Q: What does CCSD(T)//ωB97X-D3(BJ) give for gaseous TiF2(OH)2 (name: difluorodihydroxotitanium) (remark: not checked against measurements)?
A: The vertical ionization energy is 12.58 eV, the adiabatic ionization energy is 11.49 eV, the vertical electron affinity is -0.09 eV and the adiabatic electron affinity is 0.92 eV.

Q: What does ωB97M-V//ωB97X-D3(BJ) give for gaseous Si2Br6 (name: hexabromodisilane)?
A: The vertical ionization energy is 9.96 eV and the adiabatic ionization energy is 9.38 eV.

Task: estimate the PBE0-D3(BJ)//ωB97X-D3(BJ) result for gaseous Ni(CO)2(PH3) (name: dicarbonyl(phosphine)nickel) (remark: not checked against measurements; the double hybrid and the other functionals disagree).
Answer: vertical ionization energy 7.62 eV, adiabatic ionization energy 7.08 eV and vertical electron affinity 0.44 eV

Q: What does r2SCAN-D4//ωB97X-D3(BJ) give for gaseous BH2(OSiMe3) (name: (trimethylsiloxy)borane) (remark: not checked against measurements)?
A: The vertical ionization energy is 9.64 eV and the adiabatic ionization energy is 9.17 eV.

Q: What does PBE0-D3(BJ)//ωB97X-D3(BJ) give for gaseous MoI3 (name: molybdenum triiodide) (remark: not checked against measurements)?
A: The vertical ionization energy is 8.21 eV, the adiabatic ionization energy is 8.22 eV and the adiabatic electron affinity is 2.94 eV.

Task: estimate the B2GP-PLYP-D3(BJ)//ωB97X-D3(BJ) result for gaseous ZrEt (name: ethylzirconium) (remark: not checked against measurements; a ground state's spin is unsure).
Answer: vertical ionization energy 5.99 eV and adiabatic ionization energy (the cation is rearranged) 5.77 eV

Task: estimate the r2SCAN-D4//ωB97X-D3(BJ) result for gaseous RuH2(CO)4 (name: tetracarbonyldihydridoruthenium) (remark: not checked against measurements).
Answer: vertical ionization energy 9.91 eV, adiabatic ionization energy (the cation is rearranged) 8.31 eV, adiabatic electron affinity 0.61 eV and anion vertical detachment energy 1.69 eV

Q: What does ωB97M-V//ωB97X-D3(BJ) give for gaseous SnH2(C2H4) (name: (ethylene)dihydridotin) (remark: not checked against measurements)?
A: The vertical ionization energy is 8.13 eV, the adiabatic ionization energy is 7.68 eV, the adiabatic electron affinity (the anion is in loosely held pieces) is 0.75 eV and the anion vertical detachment energy (the anion is in loosely held pieces) is 1.24 eV.

Task: estimate the CCSD(T)//ωB97X-D3(BJ) result for gaseous RhH2Cl (name: chlorodihydridorhodium) (remark: not checked against measurements; a species has a lower, rearranged form).
Answer: vertical ionization energy 9.49 eV, vertical electron affinity 1.31 eV and adiabatic electron affinity 2.42 eV

Task: estimate the r2SCAN-D4//ωB97X-D3(BJ) result for gaseous Ga(NH2)3 (name: triamidogallium) (remark: this method's mean absolute error is over its lab check's limit).
Answer: vertical ionization energy 8.53 eV

Task: estimate the B2GP-PLYP-D3(BJ)//ωB97X-D3(BJ) result for gaseous IrF(NH2) (name: amidofluoroiridium) (remark: not checked against measurements; a ground state's spin is unsure; spin-contaminated).
Answer: vertical ionization energy 9.35 eV, adiabatic ionization energy 9.30 eV, vertical electron affinity 1.59 eV and adiabatic electron affinity 1.93 eV

Task: estimate the CCSD(T)//ωB97X-D3(BJ) result for gaseous CF3CH2CH3 (name: 1,1,1-trifluoropropane).
Answer: vertical ionization energy 13.20 eV and adiabatic ionization energy 11.74 eV